First-principles data

| Formula | Symmetry | Theory | Remark | Formation energy from the elements [eV atom⁻¹] |
|---|---|---|---|---|
| LiCa2RuO6 | I4/m | GGA-PBEsol | - | -1.95 |
| Ru2Rh3Ag3 | Pmm2 | SevenNet-l3i5 (machine-learned potential) | - | 0.35 |
| Li2Ga2SiS6 | No. 9 | r2SCAN+SOC | - | -1.08 |
| FeCoNi | Pnma | MS1 | doubtful: it includes the strain energy of another functional's geometry | 0.00 |
| BaAg2ZnSi | No. 44 | PET-MAD-S 1.6 (machine-learned potential) | - | -0.17 |
| InGa5B2As8 | R3m | GGA-PBEsol | - | -0.05 |
| NbWCu2Rh2 | No. 44 | r²SCAN | - | 0.05 |
| WMo2CrC4 | Cm | SCAN+rVV10 | doubtful: it includes the strain energy of another functional's geometry | -0.03 |
| PbHgTe2 | No. 12 | WC | - | -0.25 |
| MoHf2Se3Te3 | P3m1 | SevenNet-l3i5 (machine-learned potential) | doubtful: it includes the strain energy of another functional's geometry | -0.87 |
| Ca2Pt2Hg | No. 71 | DFT-LDA | doubtful: it includes the strain energy of another functional's geometry | -0.81 |
| Sn2SiGe2 | No. 160 | HSE | doubtful: it includes the strain energy of another functional's geometry | 0.12 |
| Ca4N2HCl | R-3m | PET-OMAD-S (machine-learned potential) | - | -1.29 |
| Hf2ZrPd4Ge2Si2 | No. 71 | GGA-PBEsol | - | -0.89 |
| Ba2MnMoO6 | No. 225 | GGA-PBEsol | - | -2.49 |
| InAl2N2As | No. 156 | AM05 | doubtful: it includes the strain energy of another functional's geometry | -0.65 |
| MnFe2CoNi | No. 42 | PET-OMat-S (machine-learned potential) | - | 0.05 |
| GeSn3S7Se | R3m | r²SCAN | - | -0.41 |
| Fe2Ir4GaAl | No. 123 | GGA-PBEsol | - | -0.32 |
| Pb2CdO3 | I4/mmm | RPA@r2SCAN | - | -1.14 |
| IrCo5 | No. 189 | BEEF-vdW | doubtful: it includes the strain energy of another functional's geometry | 0.04 |
| HoBi2O4Cl | No. 123 | GGA-PBEsol | - | -2.05 |
| Hf3PbO | No. 63 | DFT-LDA | doubtful: it includes the strain energy of another functional's geometry | -1.17 |
| Mg4LaGa3 | No. 123 | GGA-PBEsol | - | -0.33 |
| KCuPS4 | No. 82 | r²SCAN | doubtful: it includes the strain energy of another functional's geometry | -0.56 |
| Hf4Si2CP | No. 164 | optB86b-vdW | - | -0.83 |
| WRu6Ti5 | No. 65 | PET-OMat-S (machine-learned potential) | - | -0.58 |
| Y2Pd4In3 | No. 164 | GGA-PBEsol | - | -0.74 |
| Sc4SeO2 | No. 166 | r²SCAN | - | -2.23 |
| Fe7Mn3PdNi3 | No. 99 | GGA-PBEsol | doubtful | 0.00 |
| Mg4Ta2Pd3Pt3 | No. 123 | PET-OMat-S (machine-learned potential) | - | -0.67 |
| Cd3Al2P4 | C2/c | PBEsol+D3(BJ) | doubtful: it includes the strain energy of another functional's geometry | -0.11 |